{"compound": "CoH(PF3)4/Al(N(CH3)2)3/H2 thermal ALD process for CoAl on Al/Co-terminated CoAl(110)", "system": "doses: 10 Pa for 2 s then 100 Pa for 10 s then 100 Pa for 10 s, with 5 s purges", "method": "a mean-field microkinetic model on r2SCAN+rVV10//rev-vdW-DF2 (worse than guessing on published processes)", "remark": "this model missed its lab check; growth from the precursor alone may be false; the slab's lower magnetic state isn't used; no growth of CoAl, with solid AlF3 favoured; that may be false, as this functional puts deposition too far uphill", "net Al atom uptake per ALD cycle at 200 °C [atoms/nm²]": -0.0083, "net Co atom uptake per ALD cycle at 200 °C [atoms/nm²]": 0.00}
{"compound": "thermal ALD of CuAl2 on Al/Cu-terminated θ-CuAl2(101) from [Cu(iPr-amd)]2, then Al(N(CH3)2)3, then H2", "system": "doses: 10 Pa for 2 s then 100 Pa for 10 s then 100 Pa for 10 s, with 5 s purges, iPr-amd: N,N'-diisopropylacetamidinate", "method": "a mean-field microkinetic model on r2SCAN+rVV10//rev-vdW-DF2 (worse than guessing on published processes)", "remark": "this model missed its lab check; growth from the precursor alone may be false; the precursor already loosens a ligand as it lands; the model has no sink for the precursor's carbon, so any that stays limits growth; saturation is unsure, as dense layers rebuild the surface; unlimited, CVD-like growth from an endless supply of gas, off the film's composition, with solid C favoured; the amount may depend on the film's assumed reach; the co-reactant alone keeps depositing its own metal", "net Al atom uptake per ALD cycle at 400 °C [atoms/nm²]": 1900, "net Cu atom uptake per ALD cycle at 400 °C [atoms/nm²]": 8800}